Computed values

At the r²SCAN level, the Ca-Ir-Au compound Ca2IrAu (P4/mmm, No. 123) shows a D_calc of 9.11 g/cm³, a crystal binding energy relative to isolated atoms of 4.21 eV/atom and a density of states at the Fermi level of 0.254 per eV per atom.

At the r²SCAN level, La2Ni2I (lanthanum nickel iodide) (P-6m2, No. 187) shows a D_calc of 6.64 g/cm³, a crystal binding energy relative to isolated atoms of 4.46 eV/atom and a density of states at the Fermi level of 0.89 per eV per atom.

At the r²SCAN+rVV10 level, claudetite (As2O3) (P21/c) shows a D_calc of 4.29 g/cm³, an energy above the convex hull of competing phases of -126 meV/atom and a crystal binding energy relative to isolated atoms of 4.23 eV/atom. When it is measured, the density is 4020 kg/m³ (monoclinic (claudetite II)) and the cohesive energy is 4.1007 eV per atom (claudetite, 0 K).

At the PBE+U level, MnSnF4 (manganese tin fluoride) (I41md, No. 109) shows a D_calc of 4.15 g/cm³.